Q: What does HSEsol give for monoclinic CuO (remark: in its own antiferromagnetic order)?
A: The total magnetic moment per atom is 0.0 μB per atom.